Calculated properties

At the PBE level, the (0001) surface of C40 TaSi2 in P6422 (4.4 Å film) shows a surface energy γ of 2.14 J/m².